Calculated properties

| crystal | symmetry | theory | result |
|---|---|---|---|
| tin monoxide | Cmce, no. 64 | r2SCAN+rVV10 | exfoliation energy 24.4 meV/Å²; exfoliation energy 71 meV/atom; layer ionisation energy 5.55 eV |
| NiTeSe<sub>2</sub> | P2<sub>1</sub>, no. 4 | r2SCAN+rVV10 | exfoliation energy 25.5 meV/Å²; exfoliation energy 140 meV/atom; layer ionisation energy 5.09 eV |
| MgAu<sub>2</sub>F<sub>8</sub> | C2/m, no. 12 | r2SCAN+rVV10 | exfoliation energy 23.6 meV/Å²; exfoliation energy 61 meV/atom; layer ionisation energy 8.45 eV; layer electron affinity 5.98 eV |
| ThNI | P4/nmm | r2SCAN+rVV10 | exfoliation energy 17.5 meV/Å²; exfoliation energy 49 meV/atom; layer ionisation energy 6.18 eV |
| NaPdCl4 | P21/c | r2SCAN+rVV10 | exfoliation energy 13.7 meV/Å²; exfoliation energy 57 meV/atom; layer ionisation energy 7.30 eV; layer electron affinity 6.28 eV |
| Co2TaTe2 | Pnma | r2SCAN+rVV10 | exfoliation energy 23.5 meV/Å²; exfoliation energy 51 meV/atom; layer states at Fermi level 0.29 per eV per atom; layer work function 4.39 eV; layer thickness between outermost nuclei 5.86 Å |
| PbO | Pmn21 | r2SCAN+rVV10 | exfoliation energy 22.5 meV/Å²; exfoliation energy 70 meV/atom; layer ionisation energy 5.10 eV |
| CaCd<sub>3</sub>Br<sub>8</sub> | R-3m, no. 166 | r2SCAN+rVV10 | exfoliation energy 11.7 meV/Å²; exfoliation energy 55 meV/atom; layer ionisation energy 7.71 eV; layer electron affinity 3.68 eV |